Computed values

According to r²SCAN, V₂Cs₃O₅F₄ in #1 has a net moment of 0.00 μB/atom.

At the r²SCAN+rVV10 level, InCd₂LiTe₄ in #121 shows a calculated band gap of 1.62 eV.

According to HSE, Tl2HgO2 in C2/m has a calculated least direct gap of 1.98 eV.

At the r²SCAN level, Ir₂Rh₃La₂B₄ in #69 shows a density of 10.65 g/cm³, an energy above competing phases of -6 meV/atom, a cohesive energy of 6.54 eV/atom and a states at Fermi level of 0.34 per eV per atom.

According to r²SCAN+U, CoBiSr₂O₆ in #14 has a volume of 13.2 Å³/atom.

According to r²SCAN, Co₂PaSi₂ in #139 has a net moment of 0.08 μB/atom.

At the r²SCAN level, UOF₂ in #63 shows a calculated least direct gap of 0.67 eV.

According to HSE, Li3Bi in P6/mmm has a calculated least direct gap of 1.24 eV.